Calculated properties

amorphous InGaO_x (In/Ga = 1/5), O atom (of those within 4 Å) whose 1s level changes most at an O vacancy (charge 0) / r2SCAN with half a core hole (remark: such values missed their lab check; a learned potential made the glass; some sites include a lasting rearrangement of the glass) / 1σ scatter of the O K-edge XAS center-of-gravity shift over 32 sites 0.28 eV / centroid shift of the O K-edge X-ray absorption, same atom with versus without the defect, mean over 4 sites bonded to 2 Ga -0.21 eV / centroid shift of the O K-edge X-ray absorption, same atom with versus without the defect, mean over 15 sites bonded to 3 Ga -0.10 eV / O K-edge absorption centroid shift relative to the same atom without the defect, averaged over the 11 sites coordinated by 1 In and 2 Ga -0.08 eV